First-principles data

AuCu2 (space group I41/amd), (001) surface, 17.2 Å film by r2SCAN+rVV10+SOC => surface energy 1.6 J/m²
Chevrel-phase Mo3Se4, Te substituting for Se (TeSe) (3-fold site), Te doping level: 12.5% by HISS => computed widest gap near the Fermi level 1.514 eV, computed gap between filled and empty levels 0.105 eV [measured: undoped Mo3Se4 (Chevrel phase, R-3): band gap = 0 eV (a metal, no gap)]
TiV3C2Ge2 (space group P3m1, No. 156) by r2SCAN+SOC => density of states within about 0.4 eV of the Fermi level 0.570 states/eV per atom
Ge5Si2 (space group Cm), neutral Ge vacancy (site 7 of 10), 42-atom cell, Ge-rich by N12 (remark: doubtful: it includes the strain energy of another functional's geometry) => formation energy 2.8 eV